DFT results

1. Sn4SeS3C4N4F4 (Pm): HSE06 (remark: doubtful: it includes the strain energy of another functional's geometry) ΔE_mix vs. Pnma SnSCNF and Pnma SnSeCNF 0.038 meV/atom